Calculated properties

Q: What does GFN1-xTB (tight binding) give for trigonal ordered WS0.5Se1.5 (P3m1, No. 156) (-2.4% biaxial strain parallel to (0001)) (remark: doubtful: it relaxed to a cell whose proportions differ from the given one's by over 8%)?
A: The mean atomic volume is 18 Å³/atom.

Task: estimate the RPBE result for tetragonal NbSnGe2 (P-4m2, No. 115).
Answer: Debye temperature ΘD from the average sound velocity 122.4 K